## In₂O₃–ZnO–SnO₂ glass (51.5 mol% In₂O₃, 30.3 mol% ZnO, 18.2 mol% SnO₂)
r2SCAN meta-GGA results
remark: a learned potential made the glass
total dielectric constant (electronic + ionic): 16.211

## (Al₂O₃)₀.₅₁₅(MgO)₀.₄₈₅ glass
r2SCAN meta-GGA results
remark: a learned potential made the glass
total dielectric constant (electronic + ionic): 8.860

## (Al₂O₃)₀.₃₆₁(HfO₂)₀.₄₉(SiO₂)₀.₁₅ glass
r2SCAN meta-GGA results
remark: a learned potential made the glass
total dielectric constant (electronic + ionic): 11.542

## amorphous Si63Sr24B13 oxynitride with 55% N
r2SCAN meta-GGA results
remark: a learned potential made the glass
total dielectric constant (electronic + ionic): 8.880

## Ge₄₄S₅₆ glass (at.%)
r2SCAN meta-GGA results
remark: a learned potential made the glass
total dielectric constant (electronic + ionic): 12.623

## (GeO₂)₀.₄₈₄(ZrO₂)₀.₃₄₁(Nb₂O₅)₀.₀₉₉(SiO₂)₀.₀₇₇ glass
r2SCAN meta-GGA results
remark: a learned potential made the glass
total dielectric constant (electronic + ionic): 11.995

## Ge₁₃As₁₃Se₇₄ glass (at.%)
r2SCAN meta-GGA results
remark: a learned potential made the glass
total dielectric constant (electronic + ionic): 9.552

## HfO₂–TiO₂–TeO₂ glass (18 mol% HfO₂, 7 mol% TiO₂, 75 mol% TeO₂)
r2SCAN meta-GGA results
remark: a learned potential made the glass
total dielectric constant (electronic + ionic): 18.949

## Ge₄₄Si₁₆Se₄₀ glass (at.%)
r2SCAN meta-GGA results
remark: a learned potential made the glass
total dielectric constant (electronic + ionic): 15.435

## (SiO₂)₀.₉₅₈(Al₂O₃)₀.₀₄₂ glass
r2SCAN meta-GGA results
remark: a learned potential made the glass
total dielectric constant (electronic + ionic): 3.910

## amorphous In48Sn34Si18 oxide
r2SCAN meta-GGA results
remark: a learned potential made the glass
total dielectric constant (electronic + ionic): 13.054

## (In₂O₃)₀.₃₇(SnO₂)₀.₃₄₈(SiO₂)₀.₂₀₃(Ga₂O₃)₀.₀₈ glass
r2SCAN meta-GGA results
remark: a learned potential made the glass
total dielectric constant (electronic + ionic): 14.103